{"compound": "orthorhombic Ge4HfSc", "space_group": "Amm2", "method": "GGA-PBEsol", "resistivity at 300 K of a square wire 8 nm wide, with spin-orbit coupling [μΩ cm]": 28.5}
{"compound": "tetragonal CuSb3Zr2", "space_group": "P-4m2", "system": "compare: mixture", "method": "LDA against the same mixture relaxed again", "energy in LDA above the mixture of its competing phases [meV per atom]": 72}